Computed values

L10 GaTi by PET-OMat-S (machine-learned potential) (remark: without LO-TO splitting) → maximum zone-center phonon frequency (no LO-TO splitting) 257 cm⁻¹
Mg₂Na₄S₃Se (Fmm2, No. 42) by DFT (PBEsol) → minimum optical phonon frequency ω_min at the Γ point (imaginary modes negative) 96.94 cm⁻¹, mean clamped-ion dielectric constant 3.609, mean long-wavelength refractive index 1.900
HfO₈Ti₃ (Pmmm, No. 47) by r2SCAN meta-GGA (remark: doubtful) → average electron effective mass 1.00 m_e
calcite-type iron(II) carbonate by DFT (PBE) (remark: not the ground state) → net magnetization 0.0 μ_B/atom
Ba₂O₆RuTa (P4/mmm, No. 123) by DFT-LDA → calculated bandgap 0.0 eV
Ba₂O₆PbZr (P4/mmm, No. 123), -3% biaxial strain in the (001) plane by DFT (PBE) → average electron effective mass 0.19 m_e
LiP₂Se₆V (C2, No. 5) by rev-vdW-DF2 → net magnetization 0.2 μ_B/atom
Pb2ZrTiO6 (Pmm2) by DFT-LDA → calculated bandgap 2.2 eV